GaAl7N8 in Cm, Br at the N position, ordered alloy, Wyckoff 4b, NN: 3 Al + 1 Ga, d_avg = 1.90 Å | r2SCAN meta-GGA | QTAIM charge of the Br atom with the defect in the +2 charge state: -0.85 e | QTAIM charge of the Br atom with the defect in the +1 charge state: -0.90 e | QTAIM charge of the Br atom with the defect in the 0 charge state: -0.88 e